Computed values

Task: estimate the r2SCAN result for ScNi₃Zn₉ [C2/m, No. 12].
Answer: g(EF) 0.38 per eV per atom

Q: What does r2SCAN give for AlPaGeO₆ [P3̄1c, No. 163]?
A: The average QTAIM atomic volume of Al is 3.1 Å^3, the average QTAIM atomic volume of Pa is 15.6 Å^3, the average QTAIM atomic volume of Ge is 5.9 Å^3 and the average QTAIM atomic volume of O is 12.4 Å^3.

Task: estimate the r2SCAN result for VRu₂Ir [Imm2, No. 44].
Answer: Ru–Ir nearest-neighbor distance 2.63 Å and V–Ru nearest-neighbor distance 2.63 Å

Task: estimate the r2SCAN result for rock-salt ThN.
Answer: daylight transmission at 10 nm thickness 68 % and average interband dielectric loss factor ε″ over the 800–2500 nm band 1.3

Task: estimate the r2SCAN result for GaSnO₂ [R3̄m, No. 166].
Answer: calculated Eg 0.00 eV

Q: What does r2SCAN give for SrMg₂Ir₂B [P4/mmm, No. 123]?
A: The imaginary part of the dielectric constant due to interband transitions at 3 eV is 11 and the imaginary part of the dielectric constant due to interband transitions at 5 eV is 4.2.

Q: What does r2SCAN+rVV10 give for Na₂CaPbCl₆ [R3, No. 146]?
A: The effective mass of electrons in the (001) plane is 1.4 m₀ and the conduction-band effective mass along c is 2.1 m₀.

Q: What does r2SCAN+rVV10 give for CdTlSb [Pnma, No. 62]?
A: The Cd 4d projected DOS at the Fermi level (states/eV per Cd atom) is 0.001, the Tl 6s projected DOS at the Fermi level (states/eV per Tl atom) is 0.005, the Tl 6p projected DOS at the Fermi level (states/eV per Tl atom) is 0.006, the Sb 5s projected DOS at the Fermi level (states/eV per Sb atom) is 0.001 and the Sb 5p projected DOS at the Fermi level (states/eV per Sb atom) is 0.027.

Q: What does r2SCAN+rVV10 shifted to the HSE06 gap give for AcMgSnBr [R3̄m, No. 166]?
A: The calculated offset of the absorption onset above the band gap is 0.39 eV, the direct optical absorption onset E_onset at 10 μm⁻¹ is 1.79 eV, the direct-transition absorption coefficient α(589 nm) is 23 per μm and the maximum theoretical PV efficiency for a 0.5-micrometer-thick absorber (direct absorption only) is 21.4 %.

Q: What does r2SCAN+rVV10 give for Rb₃AcO₃ [Imma, No. 74]?
A: The mean atoms-in-molecules (AIM) charge on Rb is 0.78 e, the mean atoms-in-molecules (AIM) charge on Ac is 2.08 e and the mean atoms-in-molecules (AIM) charge on O is -1.47 e.

Task: estimate the r2SCAN result for Ti₂Rh₅ZnB₂ [P4/mbm, No. 127].
Answer: number of electrons in occupied 3d states per Ti atom 2.7, occupied Ti 3d band center relative to the Fermi level -2.54 eV, number of electrons in occupied 4d states per Rh atom 8.3, occupied Rh 4d band center relative to the Fermi level -3.52 eV, number of electrons in occupied 3d states per Zn atom 10 and occupied Zn 3d band center relative to the Fermi level -7.35 eV

Q: What does r2SCAN+rVV10 shifted to the HSE06 gap give for AcBiAs₂ [Pm, No. 6]?
A: The refractive index for 589 nm light polarised parallel to the b-axis is 3.73, the refractive index at 589 nm in a direction 14° from the a axis is 4.33 and the principal refractive index at 589 nm (axis inclined 19° to c) is 5.82.